Calculated properties

Task: estimate the PBEsol on HSE06 bands result for holes in TeO3 [R-3c] (remark: At their thermal speed the carriers would travel less than 0.5 nm between collisions, so transport in bands, which the calculation assumes, doesn't hold).
Answer: charge-carrier drift mobility μ at a temperature of 300 K 4.0 cm2/V·s, weighted mobility μw at room temperature 110 cm2/V·s, diffusivity D (T = 300 K) 0.10 cm²/s, τm(300 K) 7.9 fs, percentage of resistivity due to acoustic-phonon scattering, rounded to the nearest 5 percent 15 and transport effective mass at room temperature 3.5 m₀

Q: What does PBEsol on HSE06 bands give for mobile electrons in fluorite calcium fluoride?
A: The charge-carrier drift mobility μ at a temperature of 300 K is 36 cm2/V·s, the weighted mobility μw at room temperature is 15 cm2/V·s, the diffusivity D (T = 300 K) is 0.93 cm²/s, the τm(300 K) is 12 fs, the percentage of resistivity due to acoustic-phonon scattering, rounded to the nearest 5 percent is 0.00 and the transport effective mass at room temperature is 0.57 m₀.

Task: estimate the PBEsol on HSE06 bands with spin–orbit coupling result for hole-type charge carriers in berndtite (tin disulfide) [P-3m1].
Answer: 300 K charge-carrier drift mobility parallel to the a-axis 2.7 cm2/V·s and drift mobility along the c axis at room temperature 15 cm2/V·s

Task: estimate the PBEsol on HSE06 bands with spin–orbit coupling result for holes in MgO [Fm-3m].
Answer: charge-carrier drift mobility μ at a temperature of 300 K 15 cm2/V·s, weighted mobility μw at room temperature 110 cm2/V·s, diffusivity D (T = 300 K) 0.39 cm²/s, τm(300 K) 21 fs, percentage of resistivity due to acoustic-phonon scattering, rounded to the nearest 5 percent 20 and transport effective mass at room temperature 2.4 m₀

Q: What does PBEsol on HSE06 bands give for hole-type charge carriers in ordered Sn₀.₂₅Ge₀.₇₅O₂ [Immm]?
A: The charge-carrier drift mobility μ at a temperature of 300 K is 24 cm2/V·s, the weighted mobility μw at room temperature is 40 cm2/V·s, the diffusivity D (T = 300 K) is 0.62 cm²/s, the τm(300 K) is 20 fs, the percentage of resistivity due to acoustic-phonon scattering, rounded to the nearest 5 percent is 5 and the transport effective mass at room temperature is 1.4 m₀.

Q: What does PBEsol on HSE06 bands with spin–orbit coupling give for mobile electrons in ferroelectric lithium tantalate?
A: The charge-carrier drift mobility μ at a temperature of 300 K is 11 cm2/V·s, the weighted mobility μw at room temperature is 53 cm2/V·s, the diffusivity D (T = 300 K) is 0.28 cm²/s, the τm(300 K) is 10 fs, the percentage of resistivity due to acoustic-phonon scattering, rounded to the nearest 5 percent is 10 and the transport effective mass at room temperature is 1.6 m₀.

Task: estimate the PBEsol on HSE06 bands result for electrons in rutile MgF2 [P42/mnm].
Answer: charge-carrier drift mobility μ at a temperature of 300 K 52 cm2/V·s, weighted mobility μw at room temperature 20 cm2/V·s, diffusivity D (T = 300 K) 1.3 cm²/s, τm(300 K) 16 fs, percentage of resistivity due to acoustic-phonon scattering, rounded to the nearest 5 percent 5 and transport effective mass at room temperature 0.54 m₀

Task: estimate the PBEsol on HSE06 bands result for mobile electrons in luzonite-type Ga₀.₇₅Al₀.₂₅As.
Answer: charge-carrier drift mobility μ at a temperature of 300 K 5800 cm2/V·s, weighted mobility μw at room temperature 160 cm2/V·s, diffusivity D (T = 300 K) 150 cm²/s, τm(300 K) 320 fs, percentage of resistivity due to acoustic-phonon scattering, rounded to the nearest 5 percent 10 and transport effective mass at room temperature 0.097 m₀

Q: What does PBEsol on HSE06 bands give for mobile electrons in thortveitite (scandium disilicate) [C2/m]?
A: The charge-carrier drift mobility μ at a temperature of 300 K is 15 cm2/V·s, the weighted mobility μw at room temperature is 39 cm2/V·s, the diffusivity D (T = 300 K) is 0.39 cm²/s, the τm(300 K) is 16 fs, the percentage of resistivity due to acoustic-phonon scattering, rounded to the nearest 5 percent is 5 and the transport effective mass at room temperature is 1.9 m₀.

Q: What does PBEsol on HSE06 bands with spin–orbit coupling give for hole-type charge carriers in ordered InAs₀.₂₅P₀.₇₅ [P-43m]?
A: The charge-carrier drift mobility μ at a temperature of 300 K is 250 cm2/V·s, the weighted mobility μw at room temperature is 170 cm2/V·s, the diffusivity D (T = 300 K) is 6.5 cm²/s, the τm(300 K) is 73 fs, the percentage of resistivity due to acoustic-phonon scattering, rounded to the nearest 5 percent is 20 and the transport effective mass at room temperature is 0.51 m₀.

Q: What does PBEsol on HSE06 bands with spin–orbit coupling give for mobile electrons in tungstenite (tungsten disulfide) [P6₃/mmc]?
A: The 300 K charge-carrier drift mobility parallel to the a-axis is 200 cm2/V·s and the drift mobility along the c axis at room temperature is 200 cm2/V·s.

Task: estimate the PBEsol on HSE06 bands with spin–orbit coupling result for hole-type charge carriers in ordered GaAs₀.₈₇₅P₀.₁₂₅ [F-43m].
Answer: charge-carrier drift mobility μ at a temperature of 300 K 450 cm2/V·s, weighted mobility μw at room temperature 220 cm2/V·s, diffusivity D (T = 300 K) 12 cm²/s, τm(300 K) 100 fs, percentage of resistivity due to acoustic-phonon scattering, rounded to the nearest 5 percent 20 and transport effective mass at room temperature 0.40 m₀

Task: estimate the PBEsol on HSE06 bands with spin–orbit coupling result for mobile electrons in gamma-indium monoselenide (remark: The mobility isn't shown to be converged with the carriers' mesh of wavevectors).
Answer: 300 K charge-carrier drift mobility parallel to the a-axis 990 cm2/V·s and drift mobility along the c axis at room temperature 1800 cm2/V·s

Task: estimate the PBEsol on HSE06 bands with spin–orbit coupling result for hole-type charge carriers in ordered Ga₀.₁₂₅Al₀.₈₇₅N [Cm].
Answer: charge-carrier drift mobility μ at a temperature of 300 K 72 cm2/V·s, weighted mobility μw at room temperature 150 cm2/V·s, diffusivity D (T = 300 K) 1.9 cm²/s, τm(300 K) 42 fs, percentage of resistivity due to acoustic-phonon scattering, rounded to the nearest 5 percent 40 and transport effective mass at room temperature 1.0 m₀

Task: estimate the PBEsol on HSE06 bands result for holes in Zn2PN3 [Cmc21] (remark: Along at least one direction, the mobility isn't converged).
Answer: charge-carrier drift mobility μ at a temperature of 300 K 71 cm2/V·s, weighted mobility μw at room temperature 140 cm2/V·s, diffusivity D (T = 300 K) 1.8 cm²/s, τm(300 K) 36 fs, transport effective mass at room temperature 0.89 m₀ and total DOS mass md* at room temperature 1.5 m₀

Q: What does PBEsol on HSE06 bands give for mobile electrons in beta-gallium selenide (remark: Along at least one direction, the mobility isn't converged; The power factor isn't converged with the carriers' mesh of wavevectors)?
A: The charge-carrier drift mobility μ at a temperature of 300 K is 340 cm2/V·s, the weighted mobility μw at room temperature is 71 cm2/V·s, the diffusivity D (T = 300 K) is 8.8 cm²/s, the τm(300 K) is 60 fs, the transport effective mass at room temperature is 0.32 m₀ and the total DOS mass md* at room temperature is 0.35 m₀.

Q: What does PBEsol on HSE06 bands with spin–orbit coupling give for electrons in Zn2TeSe [P-4m2]?
A: The charge-carrier drift mobility μ at a temperature of 300 K is 920 cm2/V·s, the weighted mobility μw at room temperature is 48 cm2/V·s, the diffusivity D (T = 300 K) is 24 cm²/s, the τm(300 K) is 79 fs, the percentage of resistivity due to acoustic-phonon scattering, rounded to the nearest 5 percent is 0.00 and the transport effective mass at room temperature is 0.15 m₀.

Task: estimate the PBEsol on HSE06 bands result for electrons in Zn4TeSe3 [P-43m].
Answer: charge-carrier drift mobility μ at a temperature of 300 K 790 cm2/V·s, weighted mobility μw at room temperature 43 cm2/V·s, diffusivity D (T = 300 K) 20 cm²/s, τm(300 K) 69 fs, percentage of resistivity due to acoustic-phonon scattering, rounded to the nearest 5 percent 0.00 and transport effective mass at room temperature 0.15 m₀

Q: What does PBEsol on HSE06 bands with spin–orbit coupling give for hole-type charge carriers in wurtzite cadmium sulfide?
A: The charge-carrier drift mobility μ at a temperature of 300 K is 28 cm2/V·s, the weighted mobility μw at room temperature is 45 cm2/V·s, the diffusivity D (T = 300 K) is 0.72 cm²/s, the τm(300 K) is 20 fs, the percentage of resistivity due to acoustic-phonon scattering, rounded to the nearest 5 percent is 10 and the transport effective mass at room temperature is 1.3 m₀.

Q: What does PBEsol on HSE06 bands with spin–orbit coupling give for hole-type charge carriers in ordered Ga₀.₅Al₀.₅N [Pmc2₁]?
A: The 300 K charge-carrier drift mobility parallel to the a-axis is 41 cm2/V·s, the drift mobility μb along b at room temperature is 27 cm2/V·s and the drift mobility along the c axis at room temperature is 51 cm2/V·s.

Task: estimate the PBEsol on HSE06 bands with spin–orbit coupling result for hole-type charge carriers in carbon (C) [Fd-3m].
Answer: charge-carrier drift mobility μ at a temperature of 300 K 2500 cm2/V·s, weighted mobility μw at room temperature 3100 cm2/V·s, diffusivity D (T = 300 K) 65 cm²/s, τm(300 K) 720 fs, percentage of resistivity due to acoustic-phonon scattering, rounded to the nearest 5 percent 80 and transport effective mass at room temperature 0.51 m₀

Task: estimate the PBEsol on HSE06 bands result for mobile electrons in gallium arsenide (GaAs).
Answer: charge-carrier drift mobility μ at a temperature of 300 K 13000 cm2/V·s, weighted mobility μw at room temperature 210 cm2/V·s, diffusivity D (T = 300 K) 340 cm²/s, τm(300 K) 520 fs, percentage of resistivity due to acoustic-phonon scattering, rounded to the nearest 5 percent 15 and transport effective mass at room temperature 0.069 m₀

Q: What does PBEsol on HSE06 bands with spin–orbit coupling give for mobile electrons in 1T-platinum disulfide [P-3m1] (remark: The power factor isn't converged with the carriers' mesh of wavevectors)?
A: The charge-carrier drift mobility μ at a temperature of 300 K is 510 cm2/V·s, the weighted mobility μw at room temperature is 840 cm2/V·s, the diffusivity D (T = 300 K) is 13 cm²/s, the τm(300 K) is 120 fs, the percentage of resistivity due to acoustic-phonon scattering, rounded to the nearest 5 percent is 40 and the transport effective mass at room temperature is 0.41 m₀.

Q: What does PBEsol on HSE06 bands with spin–orbit coupling give for hole-type charge carriers in cadmium telluride (CdTe)?
A: The charge-carrier drift mobility μ at a temperature of 300 K is 110 cm2/V·s, the weighted mobility μw at room temperature is 77 cm2/V·s, the diffusivity D (T = 300 K) is 2.8 cm²/s, the τm(300 K) is 33 fs, the percentage of resistivity due to acoustic-phonon scattering, rounded to the nearest 5 percent is 10 and the transport effective mass at room temperature is 0.53 m₀.

Q: What does PBEsol on HSE06 bands give for mobile electrons in β-germanium nitride?
A: The 300 K charge-carrier drift mobility parallel to the a-axis is 460 cm2/V·s and the drift mobility along the c axis at room temperature is 490 cm2/V·s.

Q: What does PBEsol on HSE06 bands with spin–orbit coupling give for hole-type charge carriers in CuBS₂ [I-42d] (remark: The power factor isn't converged with the carriers' mesh of wavevectors)?
A: The charge-carrier drift mobility μ at a temperature of 300 K is 370 cm2/V·s, the weighted mobility μw at room temperature is 260 cm2/V·s, the diffusivity D (T = 300 K) is 9.6 cm²/s, the τm(300 K) is 180 fs, the percentage of resistivity due to acoustic-phonon scattering, rounded to the nearest 5 percent is 10 and the transport effective mass at room temperature is 0.84 m₀.

Q: What does PBEsol on HSE06 bands give for hole-type charge carriers in delafossite silver aluminate [R-3m] (remark: The mobility isn't shown to be converged with the carriers' mesh of wavevectors; The power factor isn't converged with the carriers' mesh of wavevectors)?
A: The charge-carrier drift mobility μ at a temperature of 300 K is 25 cm2/V·s, the weighted mobility μw at room temperature is 670 cm2/V·s, the diffusivity D (T = 300 K) is 0.65 cm²/s, the τm(300 K) is 18 fs, the transport effective mass at room temperature is 1.3 m₀ and the total DOS mass md* at room temperature is 9.0 m₀.

Task: estimate the PBEsol on HSE06 bands result for mobile electrons in zinc-blende cadmium selenide [F-43m].
Answer: charge-carrier drift mobility μ at a temperature of 300 K 1000 cm2/V·s, weighted mobility μw at room temperature 38 cm2/V·s, diffusivity D (T = 300 K) 26 cm²/s, τm(300 K) 69 fs, percentage of resistivity due to acoustic-phonon scattering, rounded to the nearest 5 percent 0.00 and transport effective mass at room temperature 0.12 m₀

Q: What does PBEsol on HSE06 bands with spin–orbit coupling give for hole-type charge carriers in digallium pentatelluride (Ga₂Te₅) [I4/m] (remark: The mobility isn't shown to be converged with the carriers' mesh of wavevectors)?
A: The 300 K charge-carrier drift mobility parallel to the a-axis is 62 cm2/V·s and the drift mobility along the c axis at room temperature is 16 cm2/V·s.

Task: estimate the PBEsol on HSE06 bands with spin–orbit coupling result for hole-type charge carriers in ordered Cd₀.₂₅Zn₀.₇₅Te [P-43m].
Answer: charge-carrier drift mobility μ at a temperature of 300 K 140 cm2/V·s, weighted mobility μw at room temperature 93 cm2/V·s, diffusivity D (T = 300 K) 3.6 cm²/s, τm(300 K) 40 fs, percentage of resistivity due to acoustic-phonon scattering, rounded to the nearest 5 percent 10 and transport effective mass at room temperature 0.51 m₀

Task: estimate the PBEsol on HSE06 bands with spin–orbit coupling result for electrons in wurtzite ZnTe [P63mc].
Answer: charge-carrier drift mobility μ at a temperature of 300 K 1400 cm2/V·s, weighted mobility μw at room temperature 57 cm2/V·s, diffusivity D (T = 300 K) 36 cm²/s, τm(300 K) 98 fs, percentage of resistivity due to acoustic-phonon scattering, rounded to the nearest 5 percent 5 and transport effective mass at room temperature 0.13 m₀

Task: estimate the PBEsol on HSE06 bands result for hole-type charge carriers in zircon-type scandium vanadate.
Answer: 300 K charge-carrier drift mobility parallel to the a-axis 5.3 cm2/V·s and drift mobility along the c axis at room temperature 2.3 cm2/V·s